DFT results

Compound & Space group & System & Theory & Remark & Result \\
\hline
rhombohedral Ca3SiO5 & R3m & - & r2SCAN & signs depend on the cell's orientation & second-order non-linear optical coefficient d22 -0.48 pm/V; second-order non-linear optical coefficient d33 0.21 pm/V; second-order non-linear optical coefficient d31 -0.17 pm/V \\
ZnGa$_2$Se$_4$ & P-42m & - & r2SCAN & - & phonon contribution to the Helmholtz free energy (T = 50 K) 29 meV/atom; phonon contribution to the Helmholtz free energy (T = 100 K) 24 meV/atom; phonon contribution to the Helmholtz free energy (T = 200 K) 4 meV/atom; phonon contribution to the Helmholtz free energy (T = 298 K) -28 meV/atom; phonon contribution to the Helmholtz free energy (T = 600 K) -169 meV/atom; phonon contribution to the Helmholtz free energy (T = 1000 K) -414 meV/atom \\
KPrSiS$_4$ & P2$_1$ & - & r2SCAN+rVV10 & - & one-dimensional r.m.s. amplitude of vibration of potassium atoms at 298 K 0.160 angstrom; one-dimensional r.m.s. amplitude of vibration of praseodymium atoms at 298 K 0.109 angstrom; one-dimensional r.m.s. amplitude of vibration of silicon atoms at 298 K 0.104 angstrom; one-dimensional r.m.s. amplitude of vibration of sulfur atoms at 298 K 0.120 angstrom \\
Al2GeTe & I-42d & - & r2SCAN and r2SCAN+rVV10 & signs depend on the cell's orientation & ionic part of the EO coefficient r$_{63}$ -0.13 pm/V; ionic part of the EO coefficient r$_{41}$ -0.27 pm/V \\
chalcopyrite MgSiAs$_2$ & I-42d & electrons & PBEsol on HSE06 bands & - & carrier drift mobility in the a direction at room temperature 570 cm² V⁻¹ s⁻¹; drift mobility along the c axis at room temperature 450 cm² V⁻¹ s⁻¹ \\
ZnMnSn$_2$O$_6$ & R3 & evaluated at temperature T = 300 K & r2SCAN+U & - & κ$_L$ along a 6.8 W/mK; b-direction phonon thermal conductivity k$_{ph}$ 6.8 W/mK; κ$_L$ along c 5.0 W/mK \\
Cu2ZnSiSe2S2 & Fmm2 & - & r2SCAN & - & Raman shift of the strongest line 281 cm⁻¹; percentage of the total Raman spectral area in the strongest line 32; scattering efficiency of the strongest Raman-active phonon 2400 ×10⁻⁹ per cm per sr; total Raman scattering efficiency 7400 ×10⁻⁹ per cm per sr; average high-frequency dielectric constant ε$_∞$ 7.46 \\
ScSbTe$_3$ & Pnma & evaluated at temperature T = 300 K & r2SCAN+rVV10 & - & cubic anharmonic force as a percentage of the harmonic force at classical thermal displacements 21; 100 × τ$_{4ph}$⁻¹/τ$_{total}$⁻¹ for heat-carrying modes 14; percentage of lattice thermal conductivity from wave-like tunnelling 6 \\